According to HSE06 on r2SCAN geometries, an O atom (neighbours Zn at 1.89 Å (which has 4 O), In at 2.08 Å (6 O), In at 2.10 Å (5 O); 2.71 Å from the defect) at an O vacancy with one H 2.1 Å away (charge 0; as H on metal; the missing O was bonded to 2 In and 1 Zn; the metals nearest to the vacant site are In at 2.1 Å, In at 2.1 Å, Zn at 2.4 Å, Zn at 3.6 Å and Zn at 3.6 Å) in low-density amorphous InGaZnO4 (5.53 g/cm³) (remark: not checked against measurements; a learned potential made the glass; the structure isn't a minimum in HSE06; it may ionize in a larger cell; this form is never the stable one in HSE06) has a Fermi contact coupling A_iso of ¹⁷O of -39.4 MHz, a ¹⁷O hyperfine coupling Axx (smallest-magnitude principal value) of -32.0 MHz, a ¹⁷O hyperfine coupling Ayy (intermediate-magnitude principal value) of -32.3 MHz and a largest-magnitude ¹⁷O A-tensor principal component of -53.8 MHz.
According to HSE06 on r2SCAN geometries, an O atom (neighbours Zn at 2.15 Å (which has 4 O), In at 2.15 Å (6 O), In at 2.17 Å (6 O), In at 2.18 Å (4 O); 3.43 Å from the defect) at an O vacancy holding one H (charge 0; as H on metal; the missing O was bonded to 3 In and 1 Zn; nearest metals Zn at 1.9 Å, In at 2.0 Å, In at 2.3 Å, In at 2.6 Å and Zn at 3.7 Å) in a-InGaZnO (In:Ga:Zn = 1:1:2) (remark: not checked against measurements; a learned potential made the glass; it may ionize in a larger cell; this form is never the stable one in HSE06) has a Fermi contact coupling A_iso of ¹⁷O of -72.3 MHz, a ¹⁷O hyperfine coupling Axx (smallest-magnitude principal value) of -61.2 MHz, a ¹⁷O hyperfine coupling Ayy (intermediate-magnitude principal value) of -61.4 MHz and a largest-magnitude ¹⁷O A-tensor principal component of -94.3 MHz.